According to HSE12, a neutral Sn vacancy (site 2 of 4) in Sn4S3Se2Te3 (P3m1) (36-atom cell) has a N(E) within ~0.4 eV of E_F of 0.081 states/eV per atom. At the r²SCAN level, the point defect Mg_Ag in TiMo5IrAg (Pmm2) (1 out of 4) shows a N(E) within ~0.4 eV of E_F of 0.927 states/eV per atom. At the r²SCAN level, the point defect Pb_Sb (site 1 of 3) in Ba2AgZn3Sb4 (C222) (1 out of 12) shows a N(E) within ~0.4 eV of E_F of 0.236 states/eV per atom. At the GGA-PBEsol level, the point defect V_Y (q = 0) in YRh3P (I4mm) (25-atom supercell) shows a N(E) within ~0.4 eV of E_F of 0.753 states/eV per atom. At the GGA-PBEsol level, the point defect Ir_Pt (4-fold site) in Ca2Pt3PdAl4 (P-4m2) (1 out of 12) shows a N(E) within ~0.4 eV of E_F of 0.505 states/eV per atom. According to HISS, the point defect V_Zn (q = 0) in SrZn2InGa (I4mm) (25-atom supercell) has a N(E) within ~0.4 eV of E_F of 0.335 states/eV per atom. At the r2SCAN+SOC level, the point defect Cd_Sn in Cu3Au-type Pt3Sn (1 out of 8) shows a N(E) within ~0.4 eV of E_F of 0.391 states/eV per atom. At the r²SCAN level, Pb substituting for Bi in Ni2In2Bi (P3m1) (1 in 6) shows a N(E) within ~0.4 eV of E_F of 0.467 states/eV per atom. According to N12, Hf2Zr4CN5 (Pmmm) has a N(E) within ~0.4 eV of E_F of 0.315 states/eV per atom. According to HSE, a neutral Sb vacancy in Au4InBiSb2 (I4/mmm) (32-atom cell) has a N(E) within ~0.4 eV of E_F of 0.399 states/eV per atom. According to GGA-PBEsol, the point defect Be_Sn in A15 Ta3Sn (dopant: Be, 6.25%) (remark: doubtful: the k-mesh, or the interpolation on it, may be too coarse) has a N(E) within ~0.4 eV of E_F of 0.987 states/eV per atom. According to r²SCAN, the point defect Fe_Cu (site 2 of 4) in Pt2Cu3 (P4/mmm) (dopant: Fe, 8.33%) has a N(E) within ~0.4 eV of E_F of 0.521 states/eV per atom, a DOS spin polarization near E_F of -6.15 %, a total magnetic moment per cell of 4.191 μB and a maximum local spin moment of 3.507 μB.